At the GFN1-xTB (tight binding) level, Si2C3 (space group I-4m2) (uniaxial strain ε = +2.4% along [001]) shows an E_strain of 5.683 meV atom⁻¹ and a uniaxial stress (tension positive) of 7.710 GPa.
According to PBE+D3(BJ), MoWSe2Te2 (space group P-6m2) ((0001) in-plane biaxial strain of +1.5%) has an E_strain of 5.538 meV atom⁻¹ and a mean in-plane stress (negative in compression) of 2.716 GPa.